Computed values

## Cu3In2GaSe6 (C2), Ga on In's site, site 2b at 0 0.75 0.5, in the growth that favours it most
r2SCAN with HSE06 band edges results
E_form at the VBM (q = 0): 0.00 eV

## AlZnSbTe (R3m), C_Sb center, at the chemical potential limit most favorable to the defect
r2SCAN+rVV10 with HSE06 band edges results
E_form at the VBM (q = 0): 2.50 eV
E_form at the VBM (q = -1): 2.56 eV